Simulation summary

bare Ge(100), with buckled dimers (p(2×2)), reaction BCl3 → BCl2* + Cl* (dissociative adsorption), 1.28 nm² cell / HSE06-D3(BJ)//r2SCAN+rVV10 (remark: not checked against measurements) / adsorption energy before reaction (negative if bound): -1.08 eV / reaction energy (from the separated reactants to the product): -1.39 eV / reaction energy (from the separated reactants to the product, at the best site found): -1.57 eV
bare α-quartz SiO2(0001), closed by siloxane bridges, reaction Sn(NMe2)4 → Sn(NMe2)3* + NMe2* (dissociative adsorption), 1.44 nm² cell / ωB97M-V//r2SCAN+rVV10 (remark: not checked against measurements) / adsorption energy before reaction (negative if bound): -0.76 eV
Si(110):H with one H per top Si, etch step (*Si)(*SiH)SiI2 + I(g) → (*SiH)SiI3 + *Si• (I• breaking the Si-Si back bond; once the site has reacted with 1 HI), 1.25 nm² cell / rev-vdW-DF2//r2SCAN+rVV10 (remark: not checked against measurements; without the halogen atom's spin-orbit coupling) / adsorption energy before reaction (negative if bound): -0.64 eV / reaction energy (from the separated reactants to the product): -2.23 eV